DFT results

Formula	Space group	System	Method	Calculated E_gap [eV]
Cd6S3Se2Te	P31m	-	PBE0@PBE	2.02
Re3NbS4Te4	R3m	-	LDA	0.00
ZrHfO4	P-4m2	shear strain of +1.2% between the [001] and [110] directions	GW (G0W0@PBE)	5.92
GaInCu2O4	C2/m	under 5 GPa pressure	PBE0	2.78